Calculated properties

gas-phase protolysis Ir(EtCp)(chd) + N2H4 → Ir(NH2NH)(chd) + EtCpH, EtCpH: 1-ethylcyclopentadiene, chd: 1,3-cyclohexadiene by r2SCAN-D4//ωB97X-D3(BJ) (remark: the same calculation in ωB97M-V missed its lab check on transition metals' reaction enthalpies) -> Δ$_r$H(298 K) 138.0 kJ mol⁻¹
interstitial N$_2$ in a-InGaZnO with In:Ga:Zn = 5:1:3, charge 0, as an N2 molecule, with N bonded to no metal, and N bonded to Zn at 2.40 Å by r²SCAN (remark: a learned potential made the glass) -> nitrogen–nitrogen bond length 1.098 angstrom, highest local vibrational mode frequency of the defect (harmonic, frozen host) 2330 cm^-1, avg. Bader charge per atom of that N -0.07 e
polar orthorhombic HfO$_2$ (space group 29) with cation-site Gd at 6.25% and compensating O vacancies on 1.56% of the O sublattice, single-domain (001) epitaxial film at -1% in-plane biaxial strain, single Hf$_{30}$Gd$_2$O$_{63}$ SQS, 1 ∥ long axis, 3 ∥ polarization defined relative to the fluorite phase by LDA (remark: not checked against measurements) -> C44 91 GPa, C55 93 GPa, C66 133 GPa
amorphous 1:3:2 indium-gallium-zinc oxide, Ga atom (bonded to 4 O; 3.58 Å from the defect) at an O vacancy holding one H (charge +1; as H on metal; the missing O was bonded to 1 In, 1 Ga and 2 Zn; nearest metals Ga at 1.7 Å, Zn at 2.1 Å, Zn at 2.3 Å, In at 2.8 Å and Ga at 3.5 Å) by r²SCAN (remark: such values missed their lab check; a learned potential made the glass) -> C_Q(⁷¹Ga) 8.5 MHz, asymmetry parameter of the nuclear quadrupole interaction 0.61